Computed values

When a surface Ru atom (bonded to 9 Ru, and to Hf of the adsorbate; 0.1 Å below the adsorbate-free surface's top heavy atom) beside intact adsorbed Hf(OMe)4 on clean (0001) surface of ruthenium (at a coverage of 0.99/nm²) is calculated with RPBE ΔSCF on r²SCAN+rVV10 geometries (remark: its lab check passed, but had no case like this), the core-level Ru 3d5/2 binding energy (from the Fermi level, calibrated to one measured line) is 279.50 eV and the core-level Ru 3d5/2 binding-energy shift (relative to the substrate's own line) is -0.50 eV.